Computed values

r2SCAN+rVV10 run on initially clean anatase TiO₂(001) after adsorption of 5.5 HBr/nm², cell area 1.28 nm² (remark: a rebuilt layer, which a real surface needn't reach; the starting surface has a lower form) finished: valence-band maximum (VBM) of the upper half-slab on the absolute vacuum scale = -7.12 eV, conduction band minimum of the slab's upper half relative to vacuum = -5.83 eV
HSE06//r2SCAN+rVV10 run on Br adsorbed on clean Si(111)-2×2 (adatom and rest-atom structure), 15.6 atoms/nm², cell area 1.53 nm² (remark: a rebuilt layer, which a real surface needn't reach; r2SCAN+rVV10 missed its lab check on level shifts) finished: valence-band maximum (VBM) of the upper half-slab on the absolute vacuum scale = -6.27 eV, conduction band minimum of the slab's upper half relative to vacuum = -4.84 eV
r2SCAN+rVV10 run on tetragonal SrTiO₃(001) surface with SrO termination, bare to begin with, plus 5.0 adsorbed HF per nm², cell area 1.21 nm² (remark: a rebuilt layer, which a real surface needn't reach) finished: valence-band maximum (VBM) of the upper half-slab on the absolute vacuum scale = -6.46 eV, conduction band minimum of the slab's upper half relative to vacuum = -3.98 eV
r2SCAN+rVV10 run on β-Si₃N₄(101̄0) (4.5 NH₂ nm⁻², 4.5 NH nm⁻²) covered with 4.5 nm⁻² of adsorbed HF, cell area 1.32 nm² finished: valence-band maximum (VBM) of the upper half-slab on the absolute vacuum scale = -4.75 eV, conduction band minimum of the slab's upper half relative to vacuum = -0.54 eV
HSE06//r2SCAN+rVV10 run on Al₂O₃ (amorphous, initially bare) after 2-for-1 substitution of Br for O at 5.4 O sites per square nanometer, cell area 1.11 nm² (remark: a rebuilt layer, which a real surface needn't reach; one patch of a glass that a learned potential made; the slab may be too thin) finished: valence-band maximum (VBM) of the upper half-slab on the absolute vacuum scale = -8.15 eV, conduction band minimum of the slab's upper half relative to vacuum = -3.16 eV
HSE06//r2SCAN+rVV10 run on GaN(101̄0) with one OH on each top Ga and one H on each top N, after adsorption of 1.0 HF per nm², cell area 0.99 nm² (remark: a rebuilt layer, which a real surface needn't reach) finished: valence-band maximum (VBM) of the upper half-slab on the absolute vacuum scale = -7.10 eV, conduction band minimum of the slab's upper half relative to vacuum = -3.40 eV